{"formula": "In4Al3P5Bi2", "sg": "R3m, no. 160", "xc": "PBEsol", "density of states within about 0.4 eV of the Fermi level [states/eV per atom]": 0.334}
{"formula": "RbLiCuAs", "sg": "P21/m, no. 11", "case": "under biaxial strain of +2% in the (001) plane", "xc": "HSE06", "longest distance from Rb to its first shell of neighbours [Å]": 4.389, "strain normal to the (001) plane [%]": -1.786}